Calculated properties

tetragonal Hf2GeSiO8 (I-4, no. 82), N_{O} (next to 1 Ge), with 6.25% nitrogen by DFT-PBE => lattice parameter a 4.834 angstrom, lattice parameter c 10.59 angstrom, mean dopant–nearest-neighbour distance 1.829 angstrom, relative change in volume per atom 0.856 %